{"formula": "Al2PAs", "sg": "R3m", "xc": "MACE-MPA-0 (machine-learned potential)", "VRH shear modulus G [GPa]": 39.01, "Young's modulus (Voigt–Reuss–Hill average) [GPa]": 102.4, "second-order elastic constant C11 [GPa]": 152.0, "second-order elastic constant C12 [GPa]": 64.47, "second-order elastic constant C13 [GPa]": 55.80, "second-order elastic constant C33 [GPa]": 162.4}
{"formula": "layered hexagonal AlN (0001) surface", "case": "18.8 Å thick layer", "xc": "GGA-PBE", "surface energy [J/m^2]": 0.76}
{"formula": "hexagonal WN", "sg": "P-6m2", "xc": "revPBE", "DOS near E_F (about ±0.2 eV) [states/eV per atom]": 0.527, "average Fermi velocity [10⁵ m/s]": 6.941}
{"formula": "fergusonite NbYO₄", "case": "N(O) center (4-fold site), 12.5% N doping", "xc": "WC", "total spin moment m_s of the cell [μB]": 1, "largest local magnetic moment (spin contribution) [μB]": 0.253}